{"formula": "one Sc-for-Al substitution 5.3 Å deep in Al₃Ta(110) with Al termination", "xc": "BEEF-vdW on rescaled rev-vdW-DF2 geometries", "remark": "the same calculation in rev-vdW-DF2 missed its lab check on pure metals", "substitutional formation energy E_form (Sc supplied by solid scandium, Al removed to solid aluminum) [eV]": 1.04}
{"formula": "substitutional Rh at a site 4.4 Å below the W(110) surface", "xc": "BEEF-vdW on rescaled rev-vdW-DF2 geometries", "remark": "the same calculation in rev-vdW-DF2 missed its lab check on pure metals", "substitutional formation energy E_form (Rh supplied by solid rhodium, W removed to solid tungsten) [eV]": 0.85}
{"formula": "substitutional lanthanum on an ruthenium site in a-Ru₅₀Ti₅₀", "case": "site-averaged", "xc": "RPBE on r2SCAN geometries", "remark": "not checked against measurements; a learned potential made the glass", "formation energy of the substitutional atom, bulk La and Ru references [eV]": 2.19}
{"formula": "Nb at one N site 4.3 Å deep in the TiN(100) slab", "case": "Nb moves off-site on relaxation", "xc": "rev-vdW-DF2", "remark": "this method missed its lab check on pure metals", "substitutional energy of Nb in place of N (Nb from bulk Nb, N to NH₃ gas − 3/2 H₂) [eV]": 10.80}
{"formula": "Ag in place of one Ni atom 4.0 Å below the ferromagnetic Ni(111) surface", "xc": "r2SCAN+rVV10 on rescaled rev-vdW-DF2 geometries", "remark": "the same calculation in rev-vdW-DF2 missed its lab check on pure metals", "formation energy of substitutional Ag on the Ni site, referenced to solid Ag and ferromagnetic solid Ni [eV]": 1.35}
{"formula": "substitutional Ir at the Rh site 0.2 Å below the Al/Rh-terminated RhAl(110) surface", "xc": "BEEF-vdW on rescaled rev-vdW-DF2 geometries", "remark": "the same calculation in rev-vdW-DF2 missed its lab check on pure metals", "substitutional formation energy E_form (Ir supplied by solid iridium, Rh removed to solid rhodium) [eV]": 0.25}
{"formula": "Sb on Ta's site in amorphous Ta4N5", "case": "mean over sites", "xc": "RPBE on r2SCAN geometries", "remark": "not checked against measurements; a learned potential made the glass", "formation energy of the substitutional atom, bulk Sb and Ta references [eV]": 3.69}
{"formula": "Sc_Si in WSi₂(112) (tetragonal phase, Si termination, depth 0.5 Å)", "case": "Sc moves off-site on relaxation", "xc": "r2SCAN+rVV10 on rescaled rev-vdW-DF2 geometries", "remark": "the same calculation in rev-vdW-DF2 missed its lab check on pure metals", "substitutional formation energy E_form (Sc supplied by solid scandium, Si removed to solid silicon) [eV]": -0.98, "E_seg (vs. equivalent site 4.4 Å deep, negative when this site is preferred) [eV]": -2.06}
{"formula": "substitutional Zr at a site 4.6 Å below the Pt(111) surface", "xc": "r2SCAN+rVV10 on rescaled rev-vdW-DF2 geometries", "remark": "the same calculation in rev-vdW-DF2 missed its lab check on pure metals", "substitutional formation energy E_form (Zr supplied by solid zirconium, Pt removed to solid platinum) [eV]": -4.67}
{"formula": "In in place of one Ti atom 4.6 Å below the Si/Ti-terminated C54-TiSi2(131) surface", "case": "axes a < b < c", "xc": "RPBE on rescaled rev-vdW-DF2 geometries", "remark": "the same calculation in rev-vdW-DF2 missed its lab check on pure metals", "formation energy of substitutional In at the Ti site relative to InH₃(g) − 3/2 H₂(g) and Ti(s) [eV]": 2.03}
{"formula": "Ga in place of one Ti atom 0.2 Å below the Si/Ti-terminated Ti5Si3(0001) surface", "xc": "r2SCAN+rVV10 on rescaled rev-vdW-DF2 geometries", "remark": "the same calculation in rev-vdW-DF2 missed its lab check on pure metals; the slab may have a lower magnetic state", "formation energy of substitutional Ga at the Ti site relative to GaH₃(g) − 3/2 H₂(g) and Ti(s) [eV]": -1.27, "E_seg (vs. equivalent site 5.1 Å deep, negative when this site is preferred) [eV]": -1.65}
{"formula": "substitutional zinc on an nickel site in a-Ni₆₀Nb₄₀", "case": "site-averaged", "xc": "PBEsol on r2SCAN geometries", "remark": "not checked against measurements; a learned potential made the glass; only 2 sites gave a value", "formation energy of the substitutional atom, bulk Zn and Ni references [eV]": 0.47}